According to SevenNet-0 (machine-learned potential), SrCa2Ga4 (Immm) has a G_H of 13.45 GPa, a Hill-averaged Young's modulus of 35.85 GPa, a Poisson's ratio from the Hill-averaged bulk and shear moduli of 0.333, a speed of sound (longitudinal, polycrystalline) of 3.665 km s⁻¹, a shear sound speed (polycrystalline) of 1.835 km s⁻¹ and a Θ_D (elastic) of 205.5 K.
At the PET-OMAD-S (machine-learned potential) level, In3N2Sb (P31m) shows a G_H of 30.72 GPa, a Hill-averaged Young's modulus of 81.75 GPa, an elastic stiffness c11 of 123.3 GPa, an elastic stiffness c12 of 56.39 GPa, an elastic stiffness c13 of 53.61 GPa and an elastic stiffness c33 of 153.8 GPa.
At the PBEsol level, Sr6CSCl6 (P4/mmm) shows a G_H of 22.05 GPa, a Hill-averaged Young's modulus of 55.56 GPa, an elastic stiffness c11 of 95.75 GPa, an elastic stiffness c12 of 12.04 GPa, an elastic stiffness c13 of 12.79 GPa and an elastic stiffness c33 of 81.09 GPa.
At the PBEsol level, MnGe (Pm-3m) (remark: doubtful: the cell is unstable against strain in DFT) shows a G_H of 40.49 GPa, a Hill-averaged Young's modulus of 113.4 GPa, an elastic stiffness c11 of 277.8 GPa, an elastic stiffness c12 of 144.4 GPa, an elastic stiffness c44 of 28.64 GPa and a Poisson's ratio from the Hill-averaged bulk and shear moduli of 0.400.
At the PET-OMat-S (machine-learned potential) level, MnPt7Si2 (I4/mmm) shows a G_H of 74.12 GPa, a Hill-averaged Young's modulus of 197.8 GPa, an elastic stiffness c11 of 278.9 GPa, an elastic stiffness c12 of 167.9 GPa, an elastic stiffness c13 of 151.8 GPa and an elastic stiffness c33 of 285.8 GPa.
At the Stillinger-Weber (force field) level, Cd2Zn4SSe5 (Cm) shows a G_H of 31.18 GPa, a Hill-averaged Young's modulus of 80.43 GPa, a Poisson's ratio from the Hill-averaged bulk and shear moduli of 0.290, a speed of sound (longitudinal, polycrystalline) of 4.461 km s⁻¹, a shear sound speed (polycrystalline) of 2.426 km s⁻¹ and a Θ_D (elastic) of 279.9 K.
According to SevenNet-0 (machine-learned potential), V8Al (Immm) has a G_H of 17.63 GPa, a Hill-averaged Young's modulus of 51.11 GPa, an elastic stiffness c11 of 227.4 GPa, an elastic stiffness c12 of 138.2 GPa, an elastic stiffness c13 of 131.8 GPa and an elastic stiffness c33 of 246.1 GPa.
At the MACE-MPA-0 (machine-learned potential) level, FeCo3Au3 (R3m) shows a G_H of 49.87 GPa, a Hill-averaged Young's modulus of 134.9 GPa, an elastic stiffness c11 of 230.3 GPa, an elastic stiffness c12 of 135.2 GPa, an elastic stiffness c13 of 101.4 GPa and an elastic stiffness c33 of 235.6 GPa.